Compound & Space group & System & Theory & Result & experiment \\
\hline
Tl2MgSnSe4 & P42/mcm & - & r2SCAN+rVV10 & ρ_calc 6.38 g/cm^3; energy above the convex hull of competing phases 41 meV/atom; cohesive energy 3.29 eV/atom & - \\
Pt4Cu5Al & P4/m & - & DFT (r2SCAN) & ρ_calc 14.12 g/cm^3; energy above the convex hull of competing phases 18 meV/atom; cohesive energy 4.96 eV/atom; DOS at the Fermi level 0.37 per eV per atom & - \\
Ba2TaN3 & Cmc2_1, #36 & - & DFT (r2SCAN) & ρ_calc 6.52 g/cm^3; energy above the convex hull of competing phases 35 meV/atom; cohesive energy 5.69 eV/atom & - \\
ZrFe4Ga4Al4 & I4/mmm & - & DFT (r2SCAN) & ρ_calc 6.33 g/cm^3; energy above the convex hull of competing phases 2 meV/atom; cohesive energy 4.16 eV/atom; DOS at the Fermi level 0.44 per eV per atom & - \\
HfRh3B & Pm-3m, #221 & - & DFT (r2SCAN) & ρ_calc 12.03 g/cm^3; energy above the convex hull of competing phases 43 meV/atom; cohesive energy 6.59 eV/atom; DOS at the Fermi level 0.02 per eV per atom & - \\
Ni2Fe3F10 & C2/m, #12 & - & r2SCAN+U & ρ_calc 4.54 g/cm^3 & - \\
Li2CrCl4 & Imma & - & r2SCAN+U & ρ_calc 2.41 g/cm^3; energy above the convex hull of competing phases 32 meV/atom & - \\
CrCoB2 & I-4m2 & - & DFT-PBE & ρ_calc 6.81 g/cm^3; energy above the convex hull of competing phases 11 meV/atom; cohesive energy 5.87 eV/atom; DOS at the Fermi level 0.37 per eV per atom & - \\
half-Heusler ZrPdSn & - & - & DFT (r2SCAN) & ρ_calc 8.18 g/cm^3; energy above the convex hull of competing phases -164 meV/atom; cohesive energy 5.21 eV/atom & density = 8.32 g/cm³ (AgAsMg type, powder, X-ray density) \\
Be2(SO4)F2 & Fdd2, #43 & - & DFT (r2SCAN) & ρ_calc 2.38 g/cm^3; energy above the convex hull of competing phases 3 meV/atom; cohesive energy 5.11 eV/atom & - \\
cubic gadolinium trihydride & - & - & DFT (r2SCAN) & ρ_calc 7.44 g/cm^3; energy above the convex hull of competing phases 57 meV/atom; cohesive energy 3.37 eV/atom; DOS at the Fermi level 0.05 per eV per atom & GdH3 (P-3c1): density = 6.57 g/cm³ \\
HfW8Ga & P4mm, #99 & - & DFT-PBE & ρ_calc 17.29 g/cm^3; energy above the convex hull of competing phases 103 meV/atom; cohesive energy 7.62 eV/atom; DOS at the Fermi level 0.43 per eV per atom & - \\
RbLuBeF6 & P21/m & - & DFT (r2SCAN) & ρ_calc 5.32 g/cm^3; energy above the convex hull of competing phases -19 meV/atom; cohesive energy 5.43 eV/atom & - \\
NbCrB4 & P6/mmm, #191 & non-spin-polarized & DFT (r2SCAN) & ρ_calc 6.27 g/cm^3; cohesive energy 6.26 eV/atom; DOS at the Fermi level 0.535 per eV per atom & - \\
SrMoN2 & P6_3/mmc, #194 & - & DFT-PBE & ρ_calc 7.04 g/cm^3; cohesive energy 5.23 eV/atom; DOS at the Fermi level 0.04 per eV per atom & - \\
Mg2CrRuO6 & P-31c, #163 & - & r2SCAN+rVV10 & ρ_calc 4.89 g/cm^3; energy above the convex hull of competing phases 54 meV/atom; cohesive energy 5.33 eV/atom & - \\
Eu2Bi2S5 & P-3m1, #164 & - & r2SCAN+rVV10 & ρ_calc 6.30 g/cm^3; cohesive energy 4.13 eV/atom; DOS at the Fermi level 0.19 per eV per atom & - \\
potassium pentafluoromanganate(III) & P-1, #2 & - & DFT-PBEsol & ρ_calc 2.94 g/cm^3 & K2MnF5 (phase not stated): density = 2.985 g/cm³ (298 K) \\
UCo2Sn & Fm-3m, #225 & - & DFT (r2SCAN) & ρ_calc 11.56 g/cm^3; cohesive energy 4.67 eV/atom; DOS at the Fermi level 1.196 per eV per atom & - \\
KZn4TlSb4 & I4, #79 & - & DFT (r2SCAN) & ρ_calc 6.24 g/cm^3; energy above the convex hull of competing phases 30 meV/atom; cohesive energy 2.08 eV/atom; DOS at the Fermi level 0.49 per eV per atom & - \\
Cs2CuMoF6 & Fm-3m & - & r2SCAN+U & ρ_calc 5.35 g/cm^3 & - \\
Ba2ZrS4 & I4/mmm & - & DFT (r2SCAN) & ρ_calc 4.18 g/cm^3; energy above the convex hull of competing phases -3 meV/atom; cohesive energy 5.31 eV/atom & - \\
Rh2CoGa & Fm-3m, #225 & - & DFT-PBE & ρ_calc 10.33 g/cm^3; energy above the convex hull of competing phases 45 meV/atom; cohesive energy 5.06 eV/atom; DOS at the Fermi level 1.35 per eV per atom & - \\
SrZrN2 & I-42d, #122 & - & DFT (r2SCAN) & ρ_calc 4.82 g/cm^3; energy above the convex hull of competing phases 79 meV/atom; cohesive energy 5.75 eV/atom & - \\